First-principles data

Compound, Symmetry, System, Functional, Remark, Calculated minimum direct band gap [eV]
Cd₂Be₃S₃Se₂, #160, -, HSE06, -, 2.038
TiS₂, #136, -, HISS, doubtful, 0.661
TaNSe, #12, -, HSE06, -, 1.525
ordered Sc₀.₅Al₀.₅N, #156, +2% biaxial (11-20) strain at constant perpendicular cell length, RS-DDH, -, 4.502